Calculated properties

Within SevenNet-l3i5+D3(BJ) (machine-learned potential), perovskite yttrium scandate is found to have an average volume per atom of 12 A^3/atom. Within GGA-PBEsol, LaY4GaSe4 [Cm, No. 8] is found to have an average volume per atom of 24 A^3/atom. Ti5WCo4 [P4/mmm, No. 123] was studied in r2SCAN+rVV10, where its average volume per atom equals 13 A^3/atom. ScGa2AlO6 [C2/c] was studied in MACE-MPA-0 (machine-learned potential), where its average volume per atom equals 11 A^3/atom.